AlN in the layered hexagonal phase constrained to stay flat, with P replacing 4.17% of the anions, supercell of Al48P2N46, σij = 0 for all components by GGA-PBEsol (remark: not checked against measurements) -> unit-cell parameter a 3.324 angstrom, cell parameter c 4.244 angstrom
reaction Ru(cymene)(tmm)* → Ru(cymene)* + tmm* on Ru(0001) precovered with 7.5 O per nm², 1.59 nm² cell, cymene: p-cymene, tmm: trimethylenemethane by harmonic transition-state theory on rev-vdW-DF2 (remark: this method missed its lab check on clean surfaces' barriers; only an estimate, as no saddle converged; may be too fast, as any rise to the separated fragments isn't counted) -> log10 k_fwd (s⁻¹) at 200 °C 10.7, log10 k_fwd (s⁻¹) at 300 °C 11.0, log10 k_fwd (s⁻¹) at 400 °C 11.3
hydroxylated α-quartz SiO2(0001) surface with a geminal silanol density of 9.7 OH/nm², etch step (*O)2Si(OH)2 + HF(g) + NH3(g) → (*O)2SiF(OH) + H2O(g) + NH3(g) (HF replacing OH, with NH3 as the proton's relay), cell area 1.44 nm² by rev-vdW-DF2//r2SCAN+rVV10 (remark: not checked against measurements; a proton is already shared or passed in the adsorbed state) -> coadsorption energy of the two molecules before reaction (negative = bound) -1.35 eV
second transition state in the aqueous cleavage of the Si-O bond of Si(OH)F2-OSi(OH)3 (a cluster model of SiO2) by HF with H3PO4, 3 further explicit waters, etchant at 1 mol/L, its parts already together, associative path; at this point: H transfer by ωB97M-V/SMD//B3LYP-D4 -> Wiberg bond index of the Si–O bond to the leaving group 0.40, IAO-derived charge of the silicon center 2.02 e, net atomic charge of the leaving O from IAO population analysis -0.91 e
cubic Sc2O3 (space group Ia-3), interstitial K, in the lowest form on its migration path by GGA-PBEsol (remark: a rival form or path lies close; not checked against measurements) -> V_rel (q = +1, EF = VBM) 16.2 Å³, relaxation volume in charge state +1 with the Fermi level at the conduction band minimum 17.2 Å³
inverse spinel dizinc stannate (space group P4122), Ni atom occupying a Sn lattice site (NiSn) by G0W0@r2SCAN + r2SCAN relaxation energies (remark: less sure for a partly filled d or f shell; the host's gap may be too narrow; not converged with the cell's size; not checked against measurements) -> (0/−) CTL above the VBM 2.46 eV
gaseous Co(CO)(NO)(PF3), name: carbonyl(nitrosyl)(trifluorophosphine)cobalt by binary-encounter-Bethe (BEB) theory on G0W0 levels//ωB97X-D3(BJ) (remark: not checked against measurements; spin-contaminated) -> peak electron-impact TICS 16.1 Å², electron energy at the ionization cross section maximum 106 eV
sapphire (aluminum(III) oxide), Si atom occupying an Al lattice site paired with a Si atom occupying an Al lattice site (SiAl–SiAl), charge +1, spin 1/2, about C1 symmetry, nucleus: Si with 6 O at 1.70 to 1.89 Å, part of the defect, 3.77 Å from the atom with the most spin by PBEsol on HSE06 geometries (remark: this charge is never the stable one; the isotropic part lacks core polarization) -> A_iso(²⁹Si) -43.6 MHz, A_dip(²⁹Si) (A∥ = A_iso + 2A_dip) -1.12 MHz
MgZnO2 (Pmc21) with Si on 3.12% of the Zn sites (6.6×10²⁰ cm⁻³), ordered alloy, periodic array of neutral dopants, at the undoped r2SCAN lattice, no spin-orbit coupling by r²SCAN (remark: not checked against measurements) -> Ω_cell × rms electron–dopant matrix element Mkk′ for k and k′ 0.56 Å⁻¹ apart at 0.78 eV from the band edge 110 eV Å³
amorphous In-Zn oxide (In:Zn = 1:1), In atom (bonded to 5 O and 1 H; to 6 O without the defect; 2.07 Å from the defect) at an O vacancy holding one H (charge -1; as H on metal; the missing O was bonded to 3 In; nearest metals In at 2.1 Å, In at 2.2 Å, In at 2.3 Å, Zn at 3.1 Å and Zn at 3.2 Å) by LAK on r2SCAN geometries (remark: such values missed their lab check, which had only other elements; a learned potential made the glass; it may ionize in a larger cell; metals trap two of the electrons, and in HSE06 such forms are almost never as stable as charge +1; the sign means little, as η is near 1) -> nuclear quadrupole interaction constant C_Q(¹¹⁵In) -120 MHz
interstitial F atom beneath the Pd(111) surface, F coverage 10.1 atoms/nm² (6 per cell), most weakly bound atom at its most stable site 2.15–4.3 Å below the surface, the rest staying adsorbed by BEEF-vdW on rescaled rev-vdW-DF2 geometries (remark: the same calculation in rev-vdW-DF2 missed its lab check on pure metals; metastable, as a structure with a displaced host atom lies over 1 eV lower; reference state: metastable, as a structure with a displaced host atom lies lower) -> energy relative to the F adatom 1.94 eV
B(CH3)2(NH2) + NH3 → B(CH3)(NH2)2 + CH4 (gas-phase protonolysis) by transition-state theory with Eckart tunneling on ωB97M-V//ωB97X-D3(BJ) (remark: this method missed its lab check on rates) -> log₁₀[k∞(100 °C)/(cm³ molec⁻¹ s⁻¹)] -36.6, log₁₀[k∞(200 °C)/(cm³ molec⁻¹ s⁻¹)] -31.9, log₁₀[k∞(300 °C)/(cm³ molec⁻¹ s⁻¹)] -28.6, log₁₀[k∞(400 °C)/(cm³ molec⁻¹ s⁻¹)] -26.2
an O vacancy holding one H in amorphous In-Ga-Sn oxide (In:Ga:Sn = 1:1:1), mean over sites by HISS (remark: a learned potential made the glass; not checked against measurements; in r2SCAN it would probably ionise first at some sites) -> minimum barrier for a single hop converting M–H to hydroxyl, q = +1 1.48 eV
β-Si3N4(10-10) with surface densities of 4.5 nm⁻² for NH2 and 4.5 nm⁻² for NH, band of the scissor of NH2 bonded to Si (mixed with the scissor of NH2 bonded to Hf and Si; the higher in wavenumber of 2 such; one mode per cell) at the reacting site after the step N-H* + Hf(NMe2)4 → N-Hf(NMe2)3* + HNMe2, simulation cell of 1.3 nm² by r2SCAN+rVV10 (remark: such values missed their lab check in r2SCAN+rVV10; the product may have lower forms) -> ω_harm 1598 cm^-1, harmonic wavenumber with deuterium substituted for hydrogen 1180 cm^-1
amorphous In-Zn-O with In:Zn = 1:3, O atom (neighbours Zn at 1.95 Å (which has 4 O), Zn at 1.96 Å (4 O), In at 2.10 Å (5 O), Zn at 2.14 Å (4 O)), melt-quench model no. 6, without defects, 1 eV smearing, energy calibration from the experimental ZnO peak position by r2SCAN with a full core hole (remark: not checked against measurements; a learned potential made the glass) -> O K-edge XAS peak cross-section (1st of 3 peaks) 0.89 Mb, oxygen K-edge photoabsorption cross section at peak 2 of 3 0.89 Mb, O K-edge XANES peak cross-section (peak 3 of 3) 0.64 Mb
amorphous Ga-Zn-O with Ga:Zn = 5:1, Ga atom (bonded to 5 O at 1.90 to 1.98 Å), quenched, defect-free, sample ID 3 by r²SCAN (remark: such values missed their lab check; a learned potential made the glass) -> C_Q(⁷¹Ga) -13.8 MHz, ηQ 0.85
transition state for diffusion of H into the Mo/Si-terminated tetragonal MoSi2(110) surface, between the most favorable on-surface site and the most favorable site in the first 2.15 Å below the surface, 1.9 H atoms/nm² by rev-vdW-DF2 -> signed vertical distance of H above the clean slab's top atoms -0.19 angstrom, minimum H–Si interatomic distance 1.66 angstrom, minimum H–Mo interatomic distance 1.70 angstrom, Bader charge of the hydrogen atom -0.62 e
hydroxylated wurtzite ZnO(0001) with 5.6 bridging OH/nm², reaction O-H* + InMe2(dmp) → O-InMe(dmp)* + CH4 (first ligand exchange; dmp = 3-dimethylaminopropyl), surface supercell of 1.08 nm² by r2SCAN+rVV10 (remark: this method missed its lab check on barriers; the polar slab has an unscreened field) -> activation energy referenced to an intermediate 0.98 eV, saddle-point energy relative to the separated reactants -0.90 eV, backward barrier from the adsorbed products 1.10 eV
amorphous In-Zn-O with In:Zn = 5:1, O atom (of a hydroxyl; neighbours In at 2.26 Å (which has 6 O), In at 2.38 Å (6 O), In at 2.46 Å (6 O); H at 0.970 Å; 0.97 Å from the defect) at interstitial H (charge -1; as a hydroxyl; nearest metals In at 2.5 Å, In at 2.5 Å, In at 2.6 Å, In at 2.9 Å and In at 2.9 Å) by HSE06 on r2SCAN geometries (remark: such values missed their lab check; a learned potential made the glass; the structure isn't a minimum in HSE06; it may ionize in a larger cell; metals trap two of the electrons, and in HSE06 such forms are almost never as stable as charge +1; includes a lasting rearrangement of the glass) -> oxygen-17 quadrupolar coupling C_Q -5.36 MHz, ηQ 0.36
amorphous In-Zn-O with In:Zn = 1:5, 60 Zn atoms, quenched, defect-free, sample ID 3 by r²SCAN (remark: not checked against measurements; a learned potential made the glass) -> standard deviation of per-atom Zn 1s binding-energy shifts in the initial-state approximation 0.26 eV, lowest Zn 1s core-electron binding energy (CEBE) shift from the site average in the initial-state picture -0.58 eV, largest positive deviation of the initial-state Zn 1s core-electron binding energy (CEBE) from its mean over the atoms 0.78 eV
Sn/Ti(0001) (single adatom, B step, triangular microfacet) by transition-state theory on PBEsol (remark: the same calculation in r2SCAN+rVV10 missed its lab check on barriers; the adatom is metastable, as it's lower once it enters or rearranges the surface; the program warned about an electronic state) -> rate constant k(25 °C) per path for terrace hops 1.2e+10 s⁻¹, rate constant k(100 °C) per path for terrace hops 3.2e+10 s⁻¹
the aqueous cleavage of the Si-Ge bond of Si(GeH3)2(OH)-GeH3 (a cluster model of SiGe) by water (helped by NH3), 3 further explicit waters, etchant at 1 mol/L, an alternative to the lowest path found, associative path by PBE0-D3(BJ)/SMD//B3LYP-D4 (remark: this method missed its lab check; ωB97M-V's barriers for Ge and SiGe are far above those from measured etch rates) -> Gibbs free energy barrier at 25 °C (largest rise from the reactants or any preceding minimum) 54.1 kJ/mol
one Ni adatom on strained Ag(111) (εxx = εyy = +3%) by GGA-PBEsol (remark: the same calculation in r2SCAN+rVV10 missed its lab check on metal adatoms) -> ΔE_ads from the free atom (negative = exothermic) -3.073 eV
HfZrO4 (space group Pc), La on Zr's site next to a vacancy of O, polar orthorhombic phase, Hf and Zr in alternate (001) planes, charge -3, on the O site with 2 Zr at 2.04 to 2.16 Å and 1 Hf at 2.13 Å by r²SCAN (remark: the vacancy's electrons may be shared out unevenly) -> Bader charge on a single O atom at 3.5 Å from the defect centre -1.38 e, Bader charge on a single O atom at 3.6 Å from the defect centre -1.35 e, Bader charge on a single Zr atom at 4.0 Å from the defect centre 2.53 e